{"formula": "a-InGaZnO4 (cooling rate 270 K/ps)", "case": "O atom (of a hydroxyl; neighbours Zn at 1.94 Å (which has 4 O), Ga at 2.13 Å (5 O), In at 2.39 Å (6 O); H at 0.991 Å; 0.99 Å from the defect) at interstitial H (charge -1; as a hydroxyl; nearest metals Zn at 2.1 Å, Ga at 2.3 Å, Ga at 2.5 Å, In at 2.9 Å and In at 3.2 Å)", "xc": "LAK on r²SCAN geometries", "remark": "such values missed their lab check; a learned potential made the glass; metals trap two of the electrons, and in HSE06 such forms are almost never as stable as charge +1; includes a lasting rearrangement of the glass; the sign means little, as η is near 1", "nuclear quadrupole coupling constant C_Q of ¹⁷O [MHz]": 4.71, "EFG asymmetry parameter η": 0.93}